Within DFT-PBEsol, Al3AgSc3Ge2 (space group P-62m, no. 189) is found to have a wavenumber of the lowest-lying optical phonon at the Brillouin zone centre (negative if imaginary) of 104.2 cm^-1.
Within DFT-PBEsol, PtHg (space group P4/mmm) is found to have a theoretical energy gap of 0.0 eV.
Within DFT-PBEsol, In3Ga5P4As4 (space group Cm) is found to have a hole conductivity effective mass (directional harmonic mean) of 0.116 m_0 and an energy of mixing ΔE_mix (reference states: In2PAs and Ga2PAs, both in space group Pmc21) of 25.27 meV/atom.
Within r2SCAN+D3(BJ)-ATM+SOC, the (110) face of half-Heusler GaLiSi (10.3 Å thick film) (remark: doubtful) is found to have a workfunction of 4.2 eV.
A nanosheet of ZrTe3 (space group P21/m, no. 11) (layer count 3) was studied in HISS, where its DOS within ~0.2 eV of EF equals 0.198 states/eV per atom.
Within DFT-r2SCAN, the point defect Si_Ge in AgNiCaGe (space group P4/nmm, no. 129) (substituted fraction x = 1/8) is found to have a unit cell dimension a of 3.961 angstrom, a cell parameter along the c axis of 10.06 angstrom, a mean dopant–neighbour distance over the 4 closest atoms of 2.245 angstrom and an atomic volume change ΔΩ/Ω0 of -0.300 %.
Within DFT-HSE06, the (100) surface of CdHg2ZnS4 (space group I-42m) (5.7 Å film) is found to have an IP of 6.9 eV.
Al7Cu3Ni4 (space group Amm2, no. 38) was studied in HISS, where its DOS within ~0.4 eV of EF equals 0.183 states/eV per atom.
The point defect Ge_Tl in TlLi3 (space group Fm-3m, no. 225) (substituted fraction x = 1/8) was studied in r2SCAN+SOC, where its DOS within ~0.4 eV of EF equals 0.358 states/eV per atom.
The point defect H_i^{0} in Ga3BNAs3 (space group P1, no. 1) (32-atom supercell) was studied in BEEF-vdW, where its DOS within ~0.4 eV of EF equals 0.117 states/eV per atom.
Within DFT-HSE06, ordered GeS0.375Se0.5Te0.125 (space group Pm, no. 6) is found to have a theoretical max. energy gap near EF of 1.359 eV and a theoretical occupied-unoccupied gap of 1.359 eV.
The point defect Se_Au^{0} in AuCs5O2Se (space group P4/mmm, no. 123) (36-atom supercell) was studied in DFT-r2SCAN, where its average nearest-neighbor outward relaxation at the defect site equals 0.015 angstrom and its max. displacement of host atoms equals 0.042 angstrom.
MgSc2Au4In (space group R-3m) was studied in DFT-HSE06, where its theoretical energy gap equals 0.0 eV.
The (11-20) face of CsHSe (space group R3m, no. 160) (8.4 Å thick film) was studied in DFT-HSE06 (remark: doubtful: it includes the strain energy of another functional's geometry), where its surface energy per unit area equals 0.1 J/m^2.
A (001) surface slab of AlY3Se2 (thickness ≈ 13 Å, indices referred to the ordered cell, Lu substituted for the outermost Y) was studied in DFT-PBEsol, where its nearest-neighbor distance averaged over all atoms equals 2.825 angstrom, its distance between the outermost atomic planes equals 10.66 angstrom and its shortest interatomic distance between a substituted site and the remainder of the film equals 2.787 angstrom.
The point defect Ge_C (5-fold site) in Mg2C3 (space group C2/m, no. 12) (substituted fraction x = 1/24) was studied in DFT-r2SCAN, where its substitutional energy equals 2.5 eV.
Cd substituting for In in Pt4In (space group C2/c) (1 in 6) was studied in PET-OMAD-S (machine-learned potential), where its substitutional energy equals 0.7 eV.
The (100) surface of InGa3Al2P6 (space group C2) (17.6 Å film) was studied in BEEF-vdW, where its IP equals 5.7 eV.
Li substituting for Al in rhombohedral BiAlO3 (space group R3c) (1 in 8) was studied in vdW-DF2 (remark: doubtful: it includes the strain energy of another functional's geometry), where its substitutional energy equals 5.4 eV.
Mg2Ge3O8 (space group C2/m, no. 12) was studied in DFT-r2SCAN, where its electron effective mass m* equals 0.34 m_0.
Within DFT-r2SCAN, Fe substituting for Ru (site 1 of 2) in Ru2PtCoAl4 (space group P4/mmm) (1 in 8) is found to have a DOS within ~0.4 eV of EF of 0.306 states/eV per atom, a spin polarisation near the Fermi level of -14.34 %, a net magnetic moment of the simulation cell (spin only) of 4.355 μ_B and a largest atomic spin magnetic moment of 1.625 μ_B.
The point defect In_La^{0} in In10NiLa2 (space group I4/mmm, no. 139) (26-atom supercell) was studied in DFT-r2SCAN, where its average nearest-neighbor outward relaxation at the defect site equals -0.002 angstrom and its max. displacement of host atoms equals 0.094 angstrom.
The point defect Hf_Y in Ni3AgY2Ge4 (space group C222, no. 21) (substituted fraction x = 1/6) was studied in DFT (LDA), where its DOS within ~0.4 eV of EF equals 0.474 states/eV per atom.
LaY5PSb5 (space group Cm) was studied in DFT-r2SCAN, where its mean nearest-neighbour (NN) distance of lanthanum for a coordination number of 6 equals 3.171 angstrom and its mean nearest-neighbour (NN) distance of yttrium for a coordination number of 6 equals 3.080 angstrom.